Te4 V3 (No. 12), (100) surface, top layer a half layer of V, then Te; DFT-r2SCAN; outer atoms move out from slab middle (V): -0.70 Å